1. VMnCo4Ga2 (R-3m): DFT (PBEsol) mean density of states in a window of roughly ±0.4 eV centred on EF 0.575 states/eV per atom, spin polarization P close to the Fermi level 56.75 %, max. atomic spin moment ms 2.943 μ_B
2. L10 PdCd, neutral missing cadmium atom, 32-atom supercell: MN15-L mean density of states in a window of roughly ±0.4 eV centred on EF 0.253 states/eV per atom
3. NbS (P-3m1, trigonal), vanadium atom occupying a niobium lattice site, sublattice concentration 1/18: r2SCAN+SOC mean density of states in a window of roughly ±0.4 eV centred on EF 0.629 states/eV per atom
4. TiBi4 (C2/c, monoclinic), scandium atom occupying a titanium lattice site, sublattice concentration 1/6: HISS mean density of states in a window of roughly ±0.4 eV centred on EF 0.494 states/eV per atom
5. Mo2Ir5Pt (Amm2, orthorhombic), tungsten atom occupying a molybdenum lattice site (site 2 of 2), sublattice concentration 1/8: DFT (PBEsol) mean density of states in a window of roughly ±0.4 eV centred on EF 0.718 states/eV per atom
6. WAlN2 (P3m1, trigonal), neutral antisite tungsten on the aluminum sublattice (site 1 of 2), 32-atom supercell: HSE03 mean density of states in a window of roughly ±0.4 eV centred on EF 0.174 states/eV per atom
7. Ti3Pt (Pm-3n): MS1 mean density of states in a window of roughly ±0.4 eV centred on EF 1.190 states/eV per atom
8. Ba5Sr3Ca2Zn2 (Imm2, orthorhombic): MS-B86bl mean density of states in a window of roughly ±0.4 eV centred on EF 1.216 states/eV per atom
9. ordered Si0.5Sn0.5 (I-4m2, tetragonal), gallium atom occupying a tin lattice site (next to 4 Sn), sublattice concentration 1/25: r2SCAN meta-GGA mean density of states in a window of roughly ±0.4 eV centred on EF 0.110 states/eV per atom
10. Ba2Pd5B4 (C2/m, monoclinic): DFT (PBEsol) mean density of states in a window of roughly ±0.4 eV centred on EF 0.287 states/eV per atom
11. 2H-TaS2 (P6_3/mmc, hexagonal), germanium atom occupying a sulfur lattice site, sublattice concentration 1/16: rev-vdW-DF2 mean density of states in a window of roughly ±0.4 eV centred on EF 0.630 states/eV per atom
12. LiFePb2O6 (C2/c, monoclinic): DFT (PBEsol) (remark: not the ground state) mean density of states in a window of roughly ±0.4 eV centred on EF 0.188 states/eV per atom, spin polarization P close to the Fermi level 35.93 %, arithmetic mean of the Voigt and Reuss shear moduli 26.11 GPa, Hill Young's modulus EH 71.75 GPa, max. atomic spin moment ms 3.768 μ_B, Poisson's ratio from the Hill-averaged bulk and shear moduli 0.374
13. δ′-Ti2N (I41/amd), Au substituting for Ti, 1 in 20: r2SCAN+SOC mean density of states in a window of roughly ±0.4 eV centred on EF 0.516 states/eV per atom
14. AuSnSb (P3m1, trigonal), neutral antisite tin on the antimony sublattice, 27-atom supercell: r2SCAN+SOC (remark: doubtful) mean density of states in a window of roughly ±0.4 eV centred on EF 0.490 states/eV per atom
15. Fe3Co4Si (I4/mmm, tetragonal): r2SCAN+rVV10 mean density of states in a window of roughly ±0.4 eV centred on EF 0.386 states/eV per atom, spin polarization P close to the Fermi level -27.34 %, max. atomic spin moment ms 3.149 μ_B
16. CaAu6Ge2 (P4/mmm, tetragonal), neutral missing gold atom (14-fold site), 36-atom supercell: r2SCAN meta-GGA mean density of states in a window of roughly ±0.4 eV centred on EF 0.306 states/eV per atom
17. AlB2-type TaB2 (P6/mmm, hexagonal), oxygen atom occupying a boron lattice site, sublattice concentration 1/16: HSE06 hybrid DFT mean density of states in a window of roughly ±0.4 eV centred on EF 0.216 states/eV per atom
18. ordered In1.5Ga1.5Se4 (R-3m, rhombohedral), neutral antisite gallium on the selenium sublattice (next to 2 Ga and 2 In), 28-atom supercell: DFT (PBEsol) mean density of states in a window of roughly ±0.4 eV centred on EF 0.233 states/eV per atom
19. MoGeO4 (I4_1md, tetragonal), neutral missing molybdenum atom, 24-atom supercell: r2SCAN meta-GGA mean density of states in a window of roughly ±0.4 eV centred on EF 0.061 states/eV per atom, spin polarization P close to the Fermi level 45.23 %, total magnetic moment per cell 2 μ_B, max. atomic spin moment ms 0.617 μ_B
20. TaNi6Zn (P4/mmm, tetragonal): r2SCAN+rVV10 mean density of states in a window of roughly ±0.4 eV centred on EF 0.747 states/eV per atom
21. La2Ni3Zn5 (P-4m2), neutral Ni interstitial, 30-atom cell: DFT-LDA mean density of states in a window of roughly ±0.4 eV centred on EF 0.646 states/eV per atom
22. ordered W0.5Mo4.5Ge3 (C2, monoclinic): HSE06 hybrid DFT mean density of states in a window of roughly ±0.4 eV centred on EF 0.487 states/eV per atom
23. MgCu2SnTe4 (P-42m), Cd substituting for Cu, 25% Cd: HSE06 hybrid DFT mean density of states in a window of roughly ±0.4 eV centred on EF 0.171 states/eV per atom
24. TaMoN (P4/nmm), Sn substituting for Ta, 1 in 8: r2SCAN meta-GGA mean density of states in a window of roughly ±0.4 eV centred on EF 0.286 states/eV per atom
25. Ti2Ni (Fd-3m, cubic), silver atom occupying a nickel lattice site, sublattice concentration 1/8: DFT (PBEsol) mean density of states in a window of roughly ±0.4 eV centred on EF 1.438 states/eV per atom
26. Ta6WC7 (C2/m, monoclinic): r2SCAN+SOC mean density of states in a window of roughly ±0.4 eV centred on EF 0.333 states/eV per atom
27. NbO (Pm-3m, cubic), phosphorus atom occupying an oxygen lattice site, with 8.33% phosphorus: OFR2 mean density of states in a window of roughly ±0.4 eV centred on EF 0.383 states/eV per atom
28. L10 NiFe, tin atom occupying a nickel lattice site, with 25% tin: vdW-DF-C09 mean density of states in a window of roughly ±0.4 eV centred on EF 0.873 states/eV per atom, spin polarization P close to the Fermi level -46.53 %, total magnetic moment per cell 11.46 μ_B, max. atomic spin moment ms 2.516 μ_B
29. Ti3VN2 (Imma, orthorhombic): DFT (PBEsol) mean density of states in a window of roughly ±0.4 eV centred on EF 0.586 states/eV per atom, ΔE_mix vs. P42/mnm Ti2N and P42/mnm V2N -0.944 meV/atom
30. MnNb2S6, neutral missing niobium atom in a sheet, 27-atom supercell: MS0 (remark: not the ground state) mean density of states in a window of roughly ±0.4 eV centred on EF 0.191 states/eV per atom, spin polarization P close to the Fermi level 13.57 %, total magnetic moment per cell 8.291 μ_B, max. atomic spin moment ms 3.075 μ_B
31. W2Mo2GeSi7 (Cm), neutral W vacancy (next to 2 Ge and 8 Si), 36-atom cell: DFT-LDA mean density of states in a window of roughly ±0.4 eV centred on EF 0.143 states/eV per atom
32. La2Au3AgSi4 (P-4m2, tetragonal), neutral antisite silver on the gold sublattice (5-fold site), 30-atom supercell: r2SCAN meta-GGA mean density of states in a window of roughly ±0.4 eV centred on EF 0.311 states/eV per atom